| Formula | Symmetry | Theory | Result |
|---|---|---|---|
| Au2PdCo3Y6C3 | #12 | DFT (r2SCAN) | crystal density 7.708 g/cc; average nearest-neighbor distance 2.327 Å; lattice parameter a 10.09 Å; unit-cell parameter b 7.054 Å; length of lattice vector c 7.910 Å; β (conventional cell) 107.4 degrees |
| Ba3PbO4 | P4mm | HSE06+D3 | crystal density 7.111 g/cc; average nearest-neighbor distance 2.445 Å; average distance d_avg from Pb to the 4 nearest atoms 2.379 Å; average distance d_avg from Ba to the 4 nearest atoms 2.555 Å |
| K3Cs3Te2SSe3 | #146 | DFT (r2SCAN) | crystal density 3.362 g/cc; average nearest-neighbor distance 2.960 Å; lattice parameter a 9.472 Å; length of lattice vector c 19.83 Å; average distance from Te to the nearest atom 2.597 Å; average distance from S to the nearest atom 2.287 Å |
| In4Sb3P | #215 | DFT (r2SCAN) | crystal density 5.439 g/cc; average nearest-neighbor distance 2.698 Å; lattice parameter a 6.392 Å; average distance d_avg from P to the 4 nearest atoms 2.625 Å; average distance d_avg from Sb to the 4 nearest atoms 2.819 Å |
| PbSnSi6C4Ge4 | #38 | DFT (r2SCAN) | crystal density 5.155 g/cc; average nearest-neighbor distance 2.088 Å; length of lattice vector c 10.70 Å; average distance d_avg from Sn to the 4 nearest atoms 2.579 Å; average distance d_avg from Pb to the 4 nearest atoms 2.661 Å |
| Mn4IrPt3Sn4 | P-43m | DFT (r2SCAN) | crystal density 10.29 g/cc; average nearest-neighbor distance 2.665 Å; lattice parameter a 6.194 Å; average distance d_avg from Pt to the 8 nearest atoms 2.690 Å; average distance d_avg from Ir to the 8 nearest atoms 2.659 Å |
| ScLu5Se4S4 | #1 | DFT (r2SCAN) | crystal density 6.941 g/cc; average nearest-neighbor distance 2.698 Å; lattice parameter a 6.637 Å; unit-cell parameter b 7.691 Å; length of lattice vector c 7.784 Å; average distance d_avg from Sc to the 6 nearest atoms 2.697 Å |
| In6Ga4As5P3Sb2 | Cm | DFT (r2SCAN) | crystal density 5.239 g/cc; average nearest-neighbor distance 2.528 Å; lattice parameter a 34.74 Å; unit-cell parameter b 4.220 Å; length of lattice vector c 7.278 Å; β (conventional cell) 94.13 degrees |